Computed values

bare amorphous InGaZnO4, surface Zn atom (bonded to H and 3 O; 0.9 Å below the adsorbate-free surface's top heavy atom) beside intact adsorbed SiHCl3, coverage 0.86 per nm² | HSE06 ΔSCF on r2SCAN+rVV10 geometries (remark: its lab check passed, but had no case like this; one small patch, and a learned potential made the glass; partly dissociated, with a bond stretched by over 18%; at best metastable, as a reacted form is lower) | Zn 2p3/2 binding energy shift relative to the substrate peak: 1.31 eV